Formula & Space group & Functional & Shear modulus G [GPa] & Young's modulus [GPa] \\
\hline
IrRu3Pt6Li2O12 & P312 & r2SCAN meta-GGA & 64 & 173 \\
Ti5Ge3 & P6_3/mcm & r2SCAN meta-GGA & 89 & 219 \\
(H3O)2SnCl6·8H2O & P2_1/c & r2SCAN+rVV10 & 8 & 20 \\
WY4N4 & P4/nmm & r2SCAN meta-GGA & 128 & 310 \\
Cu3Fe3Ga2Se8 & P-4 & r2SCAN meta-GGA & 23 & 62 \\
AlMnK2O4 & I-4 & r2SCAN+U & 37 & 95 \\
Ir3Ti2Sc & C2/m & DFT (PBEsol) & 84 & 224 \\
Cs2TaO2ClF4 & Cmc2_1 & r2SCAN+rVV10 & 6 & 16 \\
Ba5K2Cs2O7 & P-3m1 & r2SCAN+rVV10 & 16 & 40 \\
MoZnBa2O6 & Fm-3m & r2SCAN meta-GGA & 63 & 165 \\
AlZnCuTe3 & Cm & r2SCAN+rVV10 & 26 & 68 \\
Na3Sc8Zr3S16 & R3m & r2SCAN meta-GGA & 41 & 102 \\
Sc5Se2S6 & P4332 & r2SCAN+rVV10 & 27 & 71 \\
Ga12WTb4 & Im-3m & r2SCAN meta-GGA & 48 & 122 \\
SnGe2O6 & P4_2/mnm & r2SCAN meta-GGA & 126 & 320 \\
BiNaS2 & Fdd2 & r2SCAN meta-GGA & 24 & 56 \\
Pd6Ge2Bi & P-62m & r2SCAN+rVV10 & 35 & 98 \\
Ga5Os2Si & Fmmm & r2SCAN meta-GGA & 38 & 101 \\
KNaNi2Rh2AlSi3 & P4mm & r2SCAN+rVV10 & 32 & 80 \\
Zr2CN & R-3m & r2SCAN meta-GGA & 180 & 436 \\
Sc2GeS4 & P21/m & r2SCAN+rVV10 & 38 & 86 \\
SrBaSiO4 & P2_12_12_1 & DFT (PBEsol) & 49 & 123 \\
In7Zn18Au28Li3 & R3 & r2SCAN meta-GGA & 23 & 65 \\
Ti16Ru15Sb & R3m & r2SCAN meta-GGA & 113 & 289 \\
NbKrF7 & P2_1/c & r2SCAN+rVV10 & 5 & 14 \\
Mo2FeNiBa4O12 & P4/mmm & r2SCAN meta-GGA & 70 & 182 \\
In2GaAl14Sb17 & Cm & r2SCAN+rVV10 & 31 & 78 \\
Al2WO6 & Pbcn & r2SCAN meta-GGA & 131 & 333 \\
W3Mg4TeO16 & P2 & r2SCAN meta-GGA & 73 & 188 \\
Th16CoNi14CuN32 & I4/m & r2SCAN meta-GGA & 92 & 237 \\
Be3Hf2Ca & R-3m & r2SCAN meta-GGA & 28 & 72 \\
AlGaO3 & R32 & r2SCAN meta-GGA & 129 & 330 \\